DFT results

## orthorhombic titanium disilicide (TiSi2) (Cmcm), freestanding (110) thin film (t = 0.8 nm), 14 atomic planes thick, silicon outermost on each side, initially 0.40 Å from the silicon plane beneath, conduction along [001] at 300 K
PBEsol on rescaled r2SCAN geometries results
remark: not checked against measurements
ballistic conductance per width (Fermi level shifted by -0.2 eV): 5.19 G₀/nm
ballistic conductance per width (Fermi level shifted by -0.1 eV): 4.77 G₀/nm
ballistic conductance per width (Fermi level shifted by +0.1 eV): 3.98 G₀/nm
ballistic conductance per width (Fermi level shifted by +0.2 eV): 3.42 G₀/nm

## cubic tantalum nitride (TaN) (Fm-3m), freestanding (111) thin film (t = 1.14 nm), thickness 9 atomic layers, two Ta-terminated surfaces, T = 300 K, I ∥ [1-21]
r2SCAN meta-GGA results
remark: not checked against measurements
ballistic conductance per width: 14.3 G₀/nm
ballistic conductance per cross-sectional area: 0.971 ×10¹⁵ S/m²
ratio to the bulk's ballistic conductance per area: 0.587
ratio to the bulk's conductivity (at the same constant relaxation time): 0.356

## tetragonal copper dialuminide (CuAl2) (I4/mcm), freestanding (110) thin film (t = 3.11 nm), 29 atomic layers, Al termination on both faces, as-cut d12 = 1.35 Å to the subsurface Al layer, ordered H overlayer on the top face, coverage 4.9 atoms nm⁻², T = 300 K, I ∥ [001]
RPBE on rescaled r2SCAN geometries results
remark: not checked against measurements
ballistic conductance per width: 29.6 G₀/nm
ballistic conductance per cross-sectional area: 0.724 ×10¹⁵ S/m²
ratio to the bulk's ballistic conductance per area: 0.641
ratio to the bulk's conductivity (at the same constant relaxation time): 0.514
ratio to the clean film's ballistic conductance (along the same crystal direction): 0.817

## tetragonal ditantalum silicide (Ta2Si) (I4/mcm), freestanding (100) thin film (t = 0.41 nm), thickness 4 atomic layers, two Si-terminated surfaces, T = 300 K, I ∥ [010]
RPBE on rescaled r2SCAN geometries results
remark: not checked against measurements
ballistic conductance per width (Fermi level shifted by -0.2 eV): 2.82 G₀/nm
ballistic conductance per width (Fermi level shifted by -0.1 eV): 2.70 G₀/nm
ballistic conductance per width (Fermi level shifted by +0.1 eV): 2.50 G₀/nm
ballistic conductance per width (Fermi level shifted by +0.2 eV): 2.90 G₀/nm

## orthorhombic palladium monosilicide (PdSi) (Pnma), freestanding (100) thin film (t = 0.84 nm), 12 atomic layers thick, terminated on each side by Si 0.97 Å above the next Pd plane before relaxation, current in the [010] direction at 300 K
r2SCAN meta-GGA results
remark: not checked against measurements
ballistic conductance per width: 4.93 G₀/nm
ballistic conductance per cross-sectional area: 0.456 ×10¹⁵ S/m²
ratio to the bulk's ballistic conductance per area: 0.927
ratio to the bulk's conductivity (at the same constant relaxation time): 0.735

## trigonal Pt2Al3 intermetallic (P-3m1), freestanding (0001) thin film (t = 3.11 nm), 30 atomic layers thick, terminated on each side by Al 0.97 Å above the next Pt plane before relaxation, current in the [11-20] direction at 300 K
PBEsol + non-self-consistent spin-orbit coupling on rescaled r2SCAN geometries results
remark: not checked against measurements
ballistic conductance per width (Fermi level shifted by -0.2 eV): 20.5 G₀/nm
ballistic conductance per width (Fermi level shifted by -0.1 eV): 19.8 G₀/nm
ballistic conductance per width (Fermi level shifted by +0.1 eV): 17.5 G₀/nm
ballistic conductance per width (Fermi level shifted by +0.2 eV): 16.7 G₀/nm

## hexagonal ruthenium (Ru) (P63/mmc), freestanding (11-20) thin film (t = 0.68 nm), 5-atomic-layer slab, ordered H adsorption on the top side at a coverage of 5 × 10¹⁴ atoms/cm², conduction along [1-100] at 300 K
RPBE on rescaled r2SCAN geometries results
remark: not checked against measurements; functionals differ widely on its moments
ballistic conductance per width (Fermi level shifted by -0.2 eV): 5.75 G₀/nm
ballistic conductance per width (Fermi level shifted by -0.1 eV): 6.37 G₀/nm
ballistic conductance per width (Fermi level shifted by +0.1 eV): 5.26 G₀/nm
ballistic conductance per width (Fermi level shifted by +0.2 eV): 5.30 G₀/nm

## tetragonal tantalum phosphide (TaP) (I41md), freestanding (001) thin film (t = 1.14 nm), 8-atomic-layer asymmetric slab, ordered H adsorption on the Ta-terminated top side at 9 × 10¹⁴ atoms/cm², 300 K, conduction along the low-conductance in-plane <100> axis
RPBE on rescaled r2SCAN geometries results
remark: not checked against measurements
ballistic conductance per width: 4.39 G₀/nm
ballistic conductance per cross-sectional area: 0.296 ×10¹⁵ S/m²
ratio to the bulk's ballistic conductance per area: 5.88
ratio to the bulk's conductivity (at the same constant relaxation time): 3.32

## trigonal Ni2Al3 intermetallic (P-3m1), freestanding (10-10) thin film (t = 0.76 nm), thickness 7 atomic layers, two Al-terminated surfaces, T = 300 K, I ∥ [1-210]
RPBE on rescaled r2SCAN geometries results
remark: not checked against measurements
ballistic conductance per width (Fermi level shifted by -0.2 eV): 4.14 G₀/nm
ballistic conductance per width (Fermi level shifted by -0.1 eV): 4.09 G₀/nm
ballistic conductance per width (Fermi level shifted by +0.1 eV): 5.03 G₀/nm
ballistic conductance per width (Fermi level shifted by +0.2 eV): 5.80 G₀/nm

## cubic PtAl intermetallic (P213), freestanding (100) thin film (t = 3.9 nm), 32 atomic layers, both surfaces Al/Pt-terminated and cut 0.92 Å above the next Al/Pt plane, T = 300 K, transport along the lower-conductivity in-plane <100> direction
r2SCAN meta-GGA results
remark: not checked against measurements
ballistic conductance per width (Fermi level shifted by -0.2 eV): 14.4 G₀/nm
ballistic conductance per width (Fermi level shifted by -0.1 eV): 9.79 G₀/nm
ballistic conductance per width (Fermi level shifted by +0.1 eV): 8.02 G₀/nm
ballistic conductance per width (Fermi level shifted by +0.2 eV): 8.20 G₀/nm

## NiSi (Pnma), free-standing 1.11 nm thick (001) film, 16 atomic layers, both faces Si-terminated and cut 0.59 Å above the next Ni layer, with 5.9 Cl atoms/nm² adsorbed in an ordered layer on the top face, 300 K, current along [010]
r2SCAN meta-GGA results
remark: not checked against measurements
ballistic conductance per width (Fermi level shifted by -0.2 eV): 7.63 G₀/nm
ballistic conductance per width (Fermi level shifted by -0.1 eV): 8.07 G₀/nm
ballistic conductance per width (Fermi level shifted by +0.1 eV): 7.83 G₀/nm
ballistic conductance per width (Fermi level shifted by +0.2 eV): 7.55 G₀/nm

## tetragonal zirconium trialuminide (Al3Zr) (I4/mmm), freestanding (001) thin film (t = 2.8 nm), D0_23, 19-layer slab, both surfaces Al-terminated, cut 2.14 Å above the underlying Al/Zr layer, T = 300 K, transport along [110]
PBEsol + non-self-consistent spin-orbit coupling on rescaled r2SCAN geometries results
remark: not checked against measurements
ballistic conductance per width (Fermi level shifted by -0.2 eV): 14.7 G₀/nm
ballistic conductance per width (Fermi level shifted by -0.1 eV): 15.5 G₀/nm
ballistic conductance per width (Fermi level shifted by +0.1 eV): 17.2 G₀/nm
ballistic conductance per width (Fermi level shifted by +0.2 eV): 18.3 G₀/nm